Computed values

| crystal | case | theory | remark | result |
|---|---|---|---|---|
| vapor-phase ligand metathesis of WH3Cl3 with SiH4 giving WH4Cl2 and SiH3Cl | - | transition-state theory with Eckart tunneling on ωB97M-V//ωB97X-D3(BJ) | not checked against measurements | log10 per-collision reaction probability (HPL, 100 °C) -13.1; log10 per-collision reaction probability (HPL, 200 °C) -11.2; log10 per-collision reaction probability (HPL, 300 °C) -9.9; log10 per-collision reaction probability (HPL, 400 °C) -9.0 |
| the aqueous cleavage of the Si-C bond of Si(OH)F2-CH2SiH3 (a cluster model of SiC or SiCO) by water (helped by ethylenediamine) | 3 further explicit waters, etchant at 1 mol/L, associative path | ωB97M-V/C-PCM//B3LYP-D4 | this method missed its lab check; the change with temperature is unreliable | log₁₀(k_TST/s⁻¹) per bond (80 °C, [etchant] = 1 M) -7.6 |